Computed values

r²SCAN on HSE06 geometries gives Tc on Al's site in α-Al2O3 in R-3c (charge +2, spin 1, about C1 symmetry, nucleus: O with 1 Tc at 1.87 Å and 3 Al at 1.91 to 2.11 Å, 1.87 Å from the atom with the most spin) (remark: in a test radical the isotropic part was over 25% off the all-electron value) a ¹⁷O hyperfine coupling (A_xx + A_yy + A_zz)/3 of -4.34 MHz and an A_dip(¹⁷O) (A∥ = A_iso + 2A_dip) of -7.26 MHz.
r²SCAN+rVV10 predicts that the band of the symmetric Ta-Cl stretch of Cl bonded to Ir and Ta (one mode per cell) at the reacting site after the step TaCl5 → TaCl4* + Cl* on pristine Ir(111) slab (1.0 nm² cell) (remark: the product may have lower forms) has a mean bond distance of the stretching bonds of 2.426 angstrom and a bond-projected interatomic force constant in Cartesian coordinates of 6.7 eV/Å².